| Crystal | Functional | Shortest distance across [Å] |
|---|---|---|
| rhombohedral MoS2(0001)/cubic ZnAl2O4(111) interface | r2SCAN+rVV10 | 2.26 |